Q: What does RPBE//rev-vdW-DF2 give for the dissociation of adsorbed HCOOH into adsorbed CHOH and O on Ru(0001) at an EtCp precoverage of 1.9 nm⁻² (1.59 nm² cell) (remark: the clean surface's cell may differ in width)?
A: The energy of the transition state less that on the clean surface, both relative to the gas is 0.59 eV.

Task: estimate the r²SCAN+rVV10//rev-vdW-DF2 result for the elementary step MoOCl4* → MoOCl3* + Cl* on Si-covered Mo(110) with 10.7 preadsorbed Si atoms per nm² (1.12 nm² cell) (remark: the same calculation in rev-vdW-DF2 missed its lab check on clean surfaces' barriers; the clean surface's value is doubtful).
Answer: energy of the transition state less that on the clean surface, both relative to the gas 3.66 eV